DFT results

With r²SCAN+rVV10, we obtain for the etch step SF6(g) → 3 F (each on 1 Al) + SF3 (near the surface, with no covalent bond to it), where the SF3 is held as a cation (SF6 breaking its S-F bond) on bare (0001) face of alpha-phase Al<sub>2</sub>O<sub>3</sub> (lateral cell area of 1.37 nm²) a ZPE correction to the adsorption energy before reaction of 0.02 eV and a zero-point energy correction to the reaction energy, from separated reactants to product of -0.15 eV.

Calculations on the ligand transfer F* + BCl3 → Cl* + BFCl2, which hands Cl to a top Cd atom (originally bonded to 7 F) on (111) facet of CdF<sub>2</sub> (lateral cell area of 1.50 nm²) with r²SCAN+rVV10 yield a ZPE correction to the adsorption energy before reaction of 0.05 eV and a zero-point correction to ΔE<sub>r</sub>, non-interacting reactants to non-interacting products of 0.03 eV.

With r²SCAN+rVV10, we obtain for the etch step (*Si)2(*SiH)SiH + I(g) → (*Si)2(*SiH)Si• + HI(g) (I• taking H) on hydrogen-passivated Si(100)-2×1 surface with one hydrogen atom on each dimer atom (periodic slab with a lateral area of 1.18 nm²) (remark: the gas has taken charge in one state, which semilocal DFT tends to put too low; without the halogen atom's spin-orbit coupling) a zero-point energy correction to the adsorption energy prior to reaction of 0 eV.

With r²SCAN+rVV10, we obtain for the reaction H2(g) + Cl* → H* + HCl(g) (exchange with a surface group; the molecule's H atom bonds to the surface group's Cl atom, and the rest of the molecule stays on the surface) at a surface In atom on H-passivated InN(0001), except at the reaction site (H-covered to 0.75 monolayer, next to an H-covered In, 1.30 nm² periodic surface cell) a ZPE correction to the adsorption energy of the unreacted adsorbed state of 0.07 eV and a change in the reaction energy on including ZPE, for separated reactants going to separated products of 0.04 eV.